According to DFT (LDA), a neutral N vacancy defect (Vac_N) (site 2 of 4) in Sc3Al2GaN6 (space group #146) (24-atom cell, from the pure elements) (remark: doubtful: it includes the strain energy of another functional's geometry) has a formation energy E_f of 5.1 eV.

According to DFT (r2SCAN), a Zr-on-Y substitution (Zr_Y) in AlB2-type yttrium diboride (1 in 8) has an a-axis lattice constant of 3.284 angstrom, a c of 3.820 angstrom, a mean dopant–neighbour distance over the 12 closest atoms of 2.645 angstrom and a volumetric strain based on volume per atom of -2.106 %.

According to DFT-PBE, a neutral O vacancy defect (Vac_O) (site 1 of 2) in silver(II,III) oxide (Ag3O4) (space group #14) (28-atom cell, Ag-rich) (remark: doubtful: it includes the strain energy of another functional's geometry) has a formation energy E_f of 0.4 eV.

At the vdW-DF-C09 level, body-centered cubic vanadium(110) surface (8.4 Å film) shows a DOS near E_F (about ±0.2 eV) of 1.597 states/eV per atom.